Simulation summary

[BEEF-vdW, on RPBE's structures] Ta7Co6 (space group R-3m), (0001)-oriented surface: BEEF-vdW hydrogen adsorption energy E_ads = -0.88 eV
[DFT-r2SCAN] MnPt2Al4 (space group P4/mmm): mass per unit volume = 8.49 g/cm³, energy relative to the most stable decomposition products = 10 meV atom⁻¹, atomization energy per atom = 5.01 eV per atom, DOS(EF) = 0.25 per eV per atom
[DFT-r2SCAN] Ce2Ir12Ge7 (space group P-6) (remark: the magnetic order is undecided): net magnetization = 0.03 μ_B/atom
[DFT-r2SCAN] Pd13B2 (space group P-1), (100)-oriented surface: surface energy = 1.71 J/m²
[DFT (LDA)] YIrSi (space group Pnma), (201)-oriented surface: electron work function = 3.77 eV
[DFT-r2SCAN] FeB-type MnB (space group Pnma): elongation of the Wulff polyhedron = 1.05, flatness of the equilibrium crystal habit = 1.05, fractional area of the dominant set of symmetry-equivalent faces on the Wulff polyhedron = 30 %, average surface energy γ_avg of the Wulff particle = 2.751 J/m², E_f of a 5 nm nanoparticle = -0.285 eV per atom, ECS sphericity = 0.94
[DFT-r2SCAN] Pd4SiSb (space group Pnma): bulk modulus B = 116 GPa
[r²SCAN+rVV10] Ni3B (space group Pnma), (101)-oriented surface, no spin: surface energy = 2.83 J/m²
[HSE06, as a correction to r²SCAN+rVV10] AlPO4 (space group I-4), (112)-oriented surface (remark: from the mean of two faces 1.9 eV apart; about 1.0 eV more on a face of like energy): IP (HSE06) = 10.43 eV, HSE06 electron affinity of the most stable surface = 2.62 eV
[DFT-HSE06] LiNbO2 (space group P63/mmc): calculated band-gap energy = 2.44 eV
[DFT-r2SCAN] Nb2Pd3Se8 (space group Pbam), neutral Se vacancy, Se-rich: formation energy = 2.13 eV
[DFT-r2SCAN] ZrSbH (space group P-6m2): shear modulus = 82 GPa, Young's modulus = 198 GPa